| Crystal | Space group | Theory | Remark | Magnetization M [μB per atom] |
|---|---|---|---|---|
| scheelite-type AgReO4 | - | DFT (r2SCAN) | - | 0.00 |
| CaAl2F8 | C222 | hybrid DFT (HSE06) | - | 0.00 |
| CoFe2TcO6 | #146 | r2SCAN+U | - | 0.00 |
| Sr2MnO2Cl2 | #139 | r2SCAN+rVV10 | - | 0.00 |
| CsCaCl3 | #148 | r2SCAN+rVV10 | - | 0.00 |
| LaAuO | P213 | r2SCAN+rVV10 | - | 0.00 |
| AgInF4 | #119 | r2SCAN+rVV10 | - | 0.00 |
| Ca3Al | #63 | DFT-PBE | - | 0.00 |
| CoPtO2 | R-3m | r2SCAN+U | - | 0.00 |
| MgTaBO5 | #15 | DFT-PBE | - | 0.00 |
| CrThI4Br2 | C2/c | r2SCAN+U | the magnetic order is undecided | 0.50 |
| KMnWF6 | #99 | r2SCAN+U | - | 0.00 |